DFT results

* O-Al2 dangling bond near the amorphous-Al₂O₃/monolayer-MoS₂ heterointerface, 1.8 Å into the a-Al₂O₃ from interface 1: HSE06+D3(BJ) (remark: one site in one model; the glass itself may hold the carrier; this method missed its lab check) transition level above valence band of monolayer MoS2 (0/-1) 0.05 eV